Simulation summary

## Ta(NtBu)(NEt2)3 adsorbed on Si(100)-(2×1), with one H on each dimer atom, non-dissociative adsorption, θ = 0.42 nm⁻²
r2SCAN+rVV10 results
surface deformation energy: 0.02 eV
adsorbate preparation energy: 0.03 eV
interaction energy between the distorted adsorbate and distorted surface: -0.78 eV
non-local dispersion part of the adsorption energy: -0.65 eV